## dissociation of adsorbed MoO$_{3}$ into adsorbed MoO$_{2}$ and O on Mo(321)
rev-vdW-DF2 results
length of the breaking Mo-O bond in the transition state: 2.34 Å
magnitude of the TS imaginary frequency with the slab atoms held fixed: 53 1/cm
net atomic Bader charges summed over the adsorbate in the transition state: -2.31 e
zero-point energy correction to the forward activation energy: -0.03 eV

## formation of MoCl$_{3}$* and O* from MoOCl$_{3}$* on the Mo/N-terminated β-Mo$_{2}$N(001) slab
rev-vdW-DF2 results
remark: it probably has a faster way to split
length of the breaking Mo-O bond in the transition state: 3.64 Å
magnitude of the TS imaginary frequency with the slab atoms held fixed: 106 1/cm
net atomic Bader charges summed over the adsorbate in the transition state: -1.73 e
zero-point energy correction to the forward activation energy: -0.04 eV